Calculated properties

TaSeS (P3m1) | optB88-vdW | crystal density 7.68 g/cm³ | decomposition energy (negative if stable) 23 meV per atom | density of states at the Fermi level 0.57 per eV per atom
Fe12SiB5 (Immm) | r2SCAN meta-GGA | site magnetic moment (max.) 2.63 Bohr magnetons | magnetisation μ_0M 1.82 T | absolute spin polarisation at the Fermi level 44 % | energy change from FM to the most stable non-FM ordering 85 meV per magnetic atom
LaB2C (R-3m) | r2SCAN meta-GGA | computed VBM–CBM gap 0.00 eV
IrAl2O6 (P321) | r2SCAN+rVV10 | net spin moment 0.00 μB/atom
chalcopyrite GaLiTe2 (110) surface | band alignment in G0W0 (on r2SCAN's bands) (remark: about 0.3 eV more on a face of like energy) | G0W0 driving force for photocatalytic hydrogen evolution at pH 7 0.46 eV | limiting overpotential available for splitting neutral water at the most stable facet from one-shot GW 0.46 eV
TaGe (Immm) | r2SCAN meta-GGA | E_f -0.25 eV/atom
Ti4AlN3 (10-12) surface (P6_3/mmc) | r2SCAN meta-GGA | surface energy per unit area 2.16 J/m²
CrY6Ge2S14 (P1) | r2SCAN+rVV10 | E_f -1.79 eV/atom
CuPtMg4 (I422) | r2SCAN meta-GGA | net spin moment 0.00 μB/atom
Ta3GeC (Cmcm) | r2SCAN meta-GGA | net spin moment 0.00 μB/atom
Zr5C4 (R-3m), isolated P solute atom | r2SCAN meta-GGA | ΔH_sol(P) -2.12 eV | heat of solution of phosphorus at its solubility limit 1.21 eV | P impurity relaxation volume Ω_rel 8.3 Å³
Ga3Ta5 (321) surface (I4/mcm) | r2SCAN meta-GGA | work function 4.28 eV